Simulation summary

Task: estimate the DFT (r2SCAN) result for an orthorhombic Hf₂ZrPb(130) slab in Cmcm.
Answer: workfunction 3.7 eV

Q: What does DFT (r2SCAN) give for a hexagonal MoN(10-13) slab in P6₃/mmc?
A: The workfunction is 3.9 eV.
Experimentally, MoN (phase not stated) has a work function of 5.33 eV (capacitor top electrode material).

Task: estimate the DFT (r2SCAN) result for a rhombohedral Mn₃FeS₆(11-26) slab in R-3.
Answer: workfunction 5.5 eV

Q: What does DFT (r2SCAN) give for an orthorhombic ThRhCd₂(100) slab in Cmcm?
A: The workfunction is 3.5 eV.